DFT results

compound; symmetry; case; method; result
BN; F-43m; +0.75% shear strain between [110] and [001]; SevenNet-l3i5 (machine-learned potential); "strain energy 0.361 meV/atom; τ 2.614 GPa"
tetragonal CoNi4Ru3; P4/mmm; -; MACE-MPA-0 (machine-learned potential); "Voigt–Reuss–Hill shear modulus 113.2 GPa; polycrystalline Young's modulus (Hill) 294.2 GPa; stiffness matrix element C11 381.6 GPa; stiffness matrix element C12 173.8 GPa; stiffness matrix element C13 191.8 GPa; stiffness matrix element C33 333.7 GPa"
VZn2; P6/mmm; on the lattice of VCu2; v2-sregTM; "electronic DOS in a window of about ±0.2 eV centered on the Fermi energy 0.829 states/eV per atom; average Fermi velocity 3.543 10⁵ m/s; spin polarisation in the vicinity of the Fermi level 32.00 %; largest on-site spin moment 1.148 μB"
Ta2SiB; P63/mmc; -; PET-OMat-S (machine-learned potential); E_f -0.54 eV/atom